Simulation summary

compound & space group & functional & remark & energy of mixing from CsNa2BO3 and RbNa2BO3 in the Pmmn structure [meV/atom] \\
\hline
orthorhombic CsRbNa4B2O6 & Pmm2, orthorhombic & HSEsol & doubtful: it includes the strain energy of another functional's geometry & 1.458 \\